DFT results

Task: estimate the r²SCAN result for In2Al2NAs3 (No. 156) (fixed In2Al2NP3 cell) (remark: without LO-TO splitting).
Answer: highest phonon wavenumber at q = 0 (without LO–TO splitting) 553 cm⁻¹

Task: estimate the AM05 result for intermetallic Mo2Cu3Ag3 (No. 38) (fixed Mo2Ru3Ag3 cell).
Answer: density of states N(E) averaged over approximately E_F ± 0.2 eV 0.942 states/eV per atom

Task: estimate the TPSS result for Zr2S3Se (Pm).
Answer: hole effective mass (harmonic mean over directions) 0.744 m₀

Q: What does HSE give for cubic MgZrF6?
A: The calculated smallest direct gap is 9.192 eV.

Q: What does GGA-PBEsol give for CdInAsS (R3m)?
A: The shear modulus (VRH average) is 22.06 GPa, the isotropic Young's modulus in the Voigt–Reuss–Hill (VRH) scheme is 58.75 GPa, the elastic stiffness constant C11 is 94.15 GPa, the elastic stiffness constant C12 is 43.44 GPa, the elastic stiffness constant C13 is 37.00 GPa and the elastic stiffness constant C33 is 99.48 GPa.

Q: What does BEEF-vdW give for the hafnium zirconium zinc nitride Hf3ZrZn2N2 (No. 8)?
A: The calculated electronic band gap is 0.0 eV.

Task: estimate the r²SCAN result for intermetallic Ti3Co2Cu3 (No. 189).
Answer: E_f -0.2 eV atom⁻¹

Task: estimate the r²SCAN result for Ca2MgTe3 (P-3m1).
Answer: hole effective mass (harmonic mean over directions) 0.373 m₀, shear modulus (VRH average) 26.35 GPa, isotropic Young's modulus in the Voigt–Reuss–Hill (VRH) scheme 65.70 GPa, elastic stiffness constant C11 75.49 GPa and elastic stiffness constant C12 25.98 GPa

Q: What does vdW-DF-C09 give for the aluminum selenide AlSe (No. 160)?
A: The calculated electronic band gap is 1.1 eV.

Task: estimate the GGA-PBEsol result for the calcium gallium aluminum telluride CaGaAlTe4 (No. 125).
Answer: hole effective mass (harmonic mean over directions) 0.258 m₀, shear modulus (VRH average) 17.19 GPa, isotropic Young's modulus in the Voigt–Reuss–Hill (VRH) scheme 43.46 GPa, elastic stiffness constant C11 42.32 GPa and elastic stiffness constant C12 25.61 GPa

Task: estimate the r²SCAN result for BaMgPF (No. 129) (remark: without LO-TO splitting).
Answer: highest phonon wavenumber at q = 0 (without LO–TO splitting) 375 cm⁻¹

Q: What does r²SCAN+SOC give for the tungsten titanium molybdenum telluride W2TiMoTe8 (No. 187) (-0.75% axial strain in the [11-20] direction)?
A: The density of states N(E) averaged over approximately E_F ± 0.4 eV is 0.224 states/eV per atom.